DFT results

Crystal & System & Functional & Remark & Isotropic ²⁹Si hyperfine parameter A$_{iso}$ [MHz] & Anisotropic part b of the silicon-29 hyperfine interaction (where A∥ = a + 2b) [MHz] \\
\hline
zinc-blende silicon carbide & Sc at the Si position, 3C polytype, charge 0, spin 1/2, about C3v symmetry, nucleus: Si with 4 C at 1.88 to 1.89 Å, 3.57 Å from the atom with the most spin, mean of 3 alike & r2SCAN on HSE06 geometries & the isotropic part lacks core polarization & 1.11 & -0.20 \\
silicon (Si) & Au substitutional paired with a Se substitutional, charge 0, spin 1/2, about Cs symmetry, nucleus: Si with 4 Si at 2.36 to 2.37 Å, 5.9 Å from the atom with the most spin, mean of 2 alike & PBEsol on HSE06 geometries & not a gapped ground state in this method; sensitive to the k-mesh; the isotropic part lacks core polarization & -27.7 & -3.49 \\